DFT results

Sc5Te [Cm] by DFT-r2SCAN -> electrons per atom (filled shells, Sc 3d) 1.9, band centre from the Fermi level (filled shells, Sc 3d) -0.91 eV, electrons per atom (filled shells, Te 5s) 1.7, band centre from the Fermi level (filled shells, Te 5s) -12.52 eV, electrons per atom (filled shells, Te 5p) 4.6, band centre from the Fermi level (filled shells, Te 5p) -4.35 eV
Cs3YSc2Te6 [C2/m] by r2SCAN+rVV10 -> electrons per atom (filled shells, Cs 5p) 6.0, band centre from the valence band top (filled shells, Cs 5p) -9.04 eV, electrons per atom (filled shells, Y 4d) 1.8, electrons per atom (filled shells, Sc 3d) 1.6, electrons per atom (filled shells, Te 5s) 1.8, band centre from the valence band top (filled shells, Te 5s) -10.40 eV
MgNiSb [Pnma] by DFT-r2SCAN -> absorption of a small sphere in water (400 to 700 nm) 14 μm²/μm³, absorption of a small sphere in water (700 to 1350 nm) 9.4 μm²/μm³
CaYZnAl [P4mm] by DFT-r2SCAN -> mean Bader charge (Ca) 1.28 e, mean Bader charge (Y) 1.42 e, mean Bader charge (Zn) -1.31 e, mean Bader charge (Al) -1.39 e